Fe8Pt6CoPd in P-1, at 15 gigapascals by HSE06 -> net magnetic moment μ 1.9 μB/atom
Ti3Co2Cu2 in I4/mmm, at 3 GPa by r2SCAN (remark: doubtful: two programs disagree under PBEsol) -> net magnetic moment μ 0.2 μB/atom
titanium nitride in P-6m2 by WC -> net magnetic moment μ 0.2 μB/atom
NbV2S2Se4 in P3m1, (11-20)-layered antiferromagnetic order by HLE17 (remark: doubtful) -> net magnetic moment μ 0.0 μB/atom
UNCl in P4/nmm by optB86b-vdW+U+SOC -> net magnetic moment μ 0.5 μB/atom
LiVPO5 in C2/m by PBEsol -> net magnetic moment μ 0.1 μB/atom
NbVO4 in Pmn21 by HISS -> net magnetic moment μ 0.3 μB/atom
Mn8N in Fm-3m by LDA (remark: doubtful: the cell isn't fully relaxed) -> net magnetic moment μ 0.0 μB/atom
CsCl-type NiMn, +1% biaxial strain parallel to (001), zero out-of-plane strain by HSE06 -> net magnetic moment μ 2.5 μB/atom
Co21Ga2B6 in Fm-3m by BEEF-vdW -> net magnetic moment μ 0.8 μB/atom
La2FePdGe4 in Amm2, spins ferromagnetic by r2SCAN -> net magnetic moment μ 0.3 μB/atom
SrMnCl4 in P2/m, magnetic ordering: UUD by DD-r²SCANH -> net magnetic moment μ 0.3 μB/atom
PuCo3 in R-3m, +0.5% biaxial strain in the (0001) plane by r2SCAN -> net magnetic moment μ 1.9 μB/atom
L12 Fe3Ga in Pm-3m, +1.5% [111] uniaxial strain, lateral dimensions fixed by HSE06 -> net magnetic moment μ 2.0 μB/atom
RuIr2Co in Pmmm, magnetic ordering: UUD by PBEsol (remark: doubtful) -> net magnetic moment μ 0.0 μB/atom
Li2MnGeSe4 in I-42m, spins 120° spiral by r2SCAN -> net magnetic moment μ 0.0 μB/atom